Calculated properties

compound; space group; system; method; remark; result
aqueous Sc-O scission with HCl as the etching species (ScCl2(H2O)-OSc(OH)2(H2O) cluster for Sc2O3); -; 3 extra explicit H2O, [preassociated etchant] = 1 M, via initial coordination of the entering group to the metal; PBE0-D3(BJ)/SMD//B3LYP-D4; "this method missed its lab check; includes the metal's uptake of water; the metal may hold too few waters; forms with a further bridge, which can be much lower, were left out"; "G(reactant complex) − G(separated reactants) at 25 °C -101.8 kJ mol⁻¹; ΔG‡(TS1) vs. separated reactants (Sc–Cl formation, 25 °C) -83.7 kJ mol⁻¹; relative free energy of the pre-cleavage intermediate carrying a new non-aqua ligand on the metal (25 °C, sum of isolated reactants set to zero) -118.5 kJ mol⁻¹; G(TS2) − G(separated reactants) for the Sc–O bond-breaking step at 25 °C -66.7 kJ mol⁻¹; ΔG of the product complex vs. separated reactants (25 °C) -91.9 kJ mol⁻¹"
cubic InP (indium monophosphide); F-43m; indium vacancy in the core of the 30° In-core Shockley partial, Burgers vector 1/6⟨112⟩, line along ⟨110⟩, glide plane (111), core structure: glide set, with its core atoms paired along the line, one defect per 16.7 Å of line; r2SCAN meta-GGA; "not checked against measurements; includes the potential of a charged line, which depends on the cell; a neighbour fills the vacancy at the core or in the bulk"; (+1/-1) transition level above the bulk valence band maximum for the defect at the dislocation core 0.80 eV
NH2NH/Ir(211) precovered with hfac at a density of 1.6 nm⁻²; -; 1.82 nm² cell, hfac: hexafluoroacetylacetonate; rev-vdW-DF2; -; "minimum adsorbate–surface N–Ir distance 1.95 angstrom; N–H bond length in the adsorbate 1.03 angstrom; adsorbate N–N bond length 1.44 angstrom"
In-Ga-O in the amorphous phase (In:Ga at. ratio 1:5); -; In atom (bonded to 6 O at 2.11 to 2.32 Å), sample 4, generated by quenching, no defect introduced; LAK on r2SCAN geometries; "such values missed their lab check, which had only other elements; a learned potential made the glass"; ¹¹⁵In quadrupole coupling C_Q (eQV_zz/h) -215 MHz
anatase-type TiO2 doped with 1 Ti-site Nd and 1 O-site F per 16 formula units; -; most stable configuration found, fully relaxed cell, P1 symmetry, ideal anatase axes with a ≤ b; PBEsol on r2SCAN+rVV10 geometries; not checked against measurements; "average a-axis dynamical effective charge of oxygen -3.03 e; mean Born charge of oxygen in the b direction -3.19 e; mean Born effective charge Z*_cc of O -2.81 e; average a-axis dynamical effective charge of fluorine -3.57 e; mean Born charge of fluorine in the b direction -0.90 e; mean Born effective charge Z*_cc of F -0.88 e"
In-Ga-O in the amorphous phase (In:Ga at. ratio 1:2); -; "Ga atom (bonded to 4 O; 2.30 Å from the defect) at an O vacancy holding two H (charge 0; as two H on metals; the missing O was bonded to 2 In and 1 Ga; nearest metals Ga at 1.9 Å, Ga at 2.7 Å, In at 2.9 Å, Ga at 3.2 Å and In at 3.3 Å)"; r2SCAN meta-GGA; "such values missed their lab check; a learned potential made the glass"; "gallium-71 quadrupolar coupling C_Q 20.6 MHz; η_Q 0.51"
substitutional Si_Co at the coincidence boundary between B20 CoSi (001) and Ru (0001); -; substituting on the most open Co site, one antisite atom per 0.96 nm², matched at 5:15 surface cells, rotated by 11.6°, Ru strained by 2.5% and -1.4%; r2SCAN meta-GGA; "not checked against measurements; an idealized interface, with no sites tried inside the Ru; r2SCAN probably overstates its magnetism; the host has moments that may be an artifact; the interface was relaxed in a higher electronic state; the antisite atom relaxes over 1 Å off that site"; E_seg vs. substitutional solute in bulk CoSi (E_seg < 0: segregation favored) -1.79 eV
hydroxylated monoclinic ZrO2(-111) at 2.3 terminal OH nm⁻², 2.3 bridging OH nm⁻² and 2.3 H2O nm⁻²; -; etch step *Zr + *OH + HF(g) + H2O(g) → *Zr-F + H2O(g) + H2O(g) (HF turning OH into H2O, with H2O as the proton's relay), 1.33 nm² slab model; HSE06-D3(BJ)//r2SCAN+rVV10; "not checked against measurements; a better way to the gas may need less; no saddle was found; the barrier from the intact adsorbed state is unknown"; ΔE_overall (maximum of later-state minus earlier-state energy, incl. desorption) 1.80 eV
interstitial H in amorphous In-Sn-Zn-O with an In:Sn:Zn atomic ratio of 1:1:1; -; H bound to In/Zn at 1.74/2.22 Å, q = -1, no O closer to H than the one at 2.39 Å; r2SCAN meta-GGA; "a learned potential made the glass; this method's wavenumbers just missed their lab check"; "harmonic ν_max of H 1745 1/cm; H Bader charge -0.39 e"
cubic TiN (titanium(III) nitride); Fm-3m; type A step edge (close-packed, square-microfaceted) on the titanium-terminated (111) face, single-height step on vicinal (335) with 9.5 Å wide terraces, no reconstruction, PBEsol lowest-energy edge at midpoint chemical potentials, minimum coordination number 3 at N, 1.3 extra N atoms per repeat unit with respect to the bulk and terraces, at the Ti site with coordination number 5 within 2.53 Å; DFT (PBEsol); -; "outward displacement from the bulk position normal to the vicinal surface 0.05 angstrom; mean bond strain with respect to the bulk crystal -2.4 %; centre of gravity of the occupied d states referenced to the Fermi energy -3.34 eV"
model 2 of the amorphous SiO2/amorphous InGaZnO4 heterostructure; -; "O atom (bonded to 1 Si at 1.61 Å, 1 Zn at 1.97 Å and 1 In at 2.37 Å; 5.7 Å from the defect's centre; 0.1 Å into the amorphous SiO2 from the interface) at an O vacancy with added H (charge +1; 1.0 Å into the amorphous InGaZnO4 from the interface) in a stack"; PBEsol ΔSCF on HSE06 geometries; "atoms' shifts narrowly missed their lab check; one small model of the interface; includes a wider rearrangement of the stack"; "O 1s core-level shift relative to the same atom in the defect-free structure 0.13 eV; O 1s initial-state shift referenced to the same atom without the defect 0.17 eV; contribution of final-state screening to the oxygen 1s XPS shift compared with the same atom without the defect -0.04 eV"
GaN (gallium mononitride); -; nearest-neighbor Li_{Ga}–Zn_{Ga} pair, charge -1, spin 1, about Cs symmetry, nucleus: Ga with 4 N at 1.92 to 1.96 Å, 4.78 Å from the atom with the most spin, mean of 2 alike; r2SCAN on HSE06 geometries; "the isotropic part lacks core polarization; in a test radical the isotropic part was over 25% off the all-electron value"; "isotropic hf interaction constant a of ⁶⁹Ga -51.7 MHz; ⁶⁹Ga anisotropic hyperfine parameter b (A∥ = a + 2b) -0.59 MHz"
amorphous Ga-Zn oxide (Ga:Zn = 1:5); -; "Zn atom (bonded to 4 O; 3.04 Å from the defect) at interstitial H (charge -1; as H on metal; nearest metals Zn at 1.7 Å, Zn at 2.0 Å, Zn at 2.4 Å, Zn at 2.5 Å and Zn at 2.9 Å)"; r2SCAN meta-GGA; "such values missed their lab check; a learned potential made the glass; usually not the lowest form at this charge; the sign means little, as η is near 1"; "⁶⁷Zn C_Q -21.1 MHz; η_Q 0.94"
Ge (germanium); -; nearest-neighbor Ga_{Ge}–Ga_{Ge} pair, M_tot = 1 μ_B at q = -1, M_tot = 0 μ_B at q = -2; HSE06 hybrid DFT; the pair isn't bound at some charges; "mass-weighted atomic displacement between the relaxed -1 and -2 charge states 1.86 amu^½ Å; largest atom displacement on changing charge state, -1/-2 0.08 angstrom"
In-Ga-Zn oxide (amorphous, 2:1:3 metal atomic ratio); -; "In atom (with a share of the trapped electrons; neighbours O at 2.07, 2.11, 2.21 and 2.64 Å; nearest metal In at 2.74 Å; 3.52 Å from the defect) at interstitial H (charge -1; as a hydroxyl; nearest metals Zn at 2.4 Å, Zn at 2.5 Å, Ga at 2.5 Å, In at 2.8 Å and Ga at 3.0 Å)"; r2SCAN meta-GGA; "such values missed their lab check, which had only other elements; a learned potential made the glass; metals trap two of the electrons, and in HSE06 such forms are almost never as stable as charge +1; includes a lasting rearrangement of the glass"; "¹¹⁵In quadrupole coupling C_Q (eQV_zz/h) -294 MHz; η_Q 0.85"
conversion of adsorbed 1,3-cyclohexadiene into cyclo[CH2CHCHCHCHCH]* and H* on Rh(111) precovered with 3.0 CH2CHCH2/nm²; -; 1.01 nm² cell, chd: 1,3-cyclohexadiene; rev-vdW-DF2; "this method missed its lab check on clean surfaces' barriers; the barrier may be too high, as the path starts above the reactants' lowest state; the layer rearranges into a higher form than its reference, and a lower one may exist; any barrier to entering the layer is left out"; transition-state energy referenced to the vapour-phase reactant -0.96 eV
α-cristobalite SiO2 (101) with silanol number α_OH = 4.9 nm⁻² (single silanols); -; "Cu atom (in C5HCuF6O2; bonded to 2 O, and to O of the surface) of the adsorbed product of the step O-H* + Cu(hfac)2 → O-Cu(hfac)* + Hhfac, θ = 0.61 nm⁻²"; HSE06 ΔSCF on r2SCAN+rVV10 geometries; "its lab check passed, but had no case like this; its calibration, in a metal, may not carry over; the product may have lower forms; less sure, as electrons probably drifted into a level that the hole pulls down; about the mean of a spin-split line; functionals disagree widely; less sure for a transition metal in a compound"; Cu 2p3/2 binding energy (referenced to the vacuum level of the adsorbate-free surface, calibrated to one measured line) 940.43 eV
HCN* dissociation to CH* + N* over Si-precovered, Si-terminated NbSi2(10-12) (3.9 adatoms/nm²); -; lateral cell area: 1.53 nm²; r2SCAN+rVV10//rev-vdW-DF2; "the same calculation in rev-vdW-DF2 missed its lab check on clean surfaces' barriers; the surface itself rearranges; an adsorbed state may be short-lived; the search may have missed a lower arrangement of the layer"; E_a of the reverse step, with the products adsorbed apart as the reference 2.00 eV
dissociation of adsorbed MoO2Br2 into adsorbed MoO2Br and Br on O-precovered Mo(321) (10.8 O atoms per nm²); -; lateral cell area: 1.11 nm²; harmonic transition-state theory on optB88-vdW//rev-vdW-DF2; "the same calculation in rev-vdW-DF2 missed its lab check on clean surfaces' barriers; the layer rearranges into a higher form than its reference, and a lower one may exist; may be too fast, as any rise to the separated fragments isn't counted"; "log10(k_f/s⁻¹) at 200 °C 7.5; log10(k_f/s⁻¹) at 300 °C 8.4; log10(k_f/s⁻¹) at 400 °C 9.1; log₁₀ of the reaction probability per gas-surface collision at 300 °C, without blocking by the layer 0.0"
SF6 on unpassivated, bare Ni(111); -; adsorbed without dissociation, 1.20/nm²; r2SCAN+rVV10; "this method missed its lab check; at best metastable, as a reacted form is lower in r2SCAN+rVV10"; adsorbate binding energy E_b (more negative = stronger binding) -0.29 eV
gaseous GeMe3(SiH3); -; name: trimethyl(silyl)germane; binary-encounter-Bethe (BEB) theory on G0W0 levels//ωB97X-D3(BJ); this method missed its lab check; peak total electron-impact ionisation cross-section 18.4 Å²
PbZrO3; Pbam; Mo on Zr's site; r2SCAN meta-GGA; this charge state isn't settled; "distance between Mo and its nearest neighbor O in the -4 charge state 2.08 angstrom; off-centre displacement of the Mo atom at charge -4 0.02 angstrom"
reaction Ti(N(CH3)2)2Cl2(g) + 2 Al(CH3)3(g) + 3/2 H2(g) → TiAl(s) + Al(CH3)Cl2(g) + 2 CH3NCH2(g) + 5 CH4(g); -; -; rev-vdW-DF2; this method missed its lab check, putting depositions too far uphill; "reaction energy (electronic) -0.21 eV; Gibbs reaction energy at 200 °C, all gases at 1 bar each -1.93 eV; Gibbs reaction energy at 300 °C, all gases at 1 bar each -2.30 eV; Gibbs reaction energy at 400 °C, all gases at 1 bar each -2.66 eV"
amorphous In-Ga-Zn oxide (In:Ga:Zn = 5:1:3); -; "O atom (neighbours Ga at 1.83 Å (which has 4 O), In at 2.07 Å (6 O), In at 2.17 Å (4 O), In at 2.37 Å (6 O); 3.84 Å from the defect) at an O vacancy holding one H (charge -1; as H on metal; the missing O was bonded to 2 In and 2 Zn; nearest metals Zn at 1.7 Å, Zn at 2.0 Å, In at 2.3 Å, In at 2.4 Å and Ga at 3.5 Å)"; HSE06 ΔSCF on r2SCAN geometries; "not checked against measurements; a learned potential made the glass; it may ionize in a larger cell; metals trap two of the electrons, and in HSE06 such forms are almost never as stable as charge +1; without the cell's charged background, about 0.2 eV higher per unit of positive charge"; oxygen 1s core-level binding energy minus its mean value in the film without defects 0.02 eV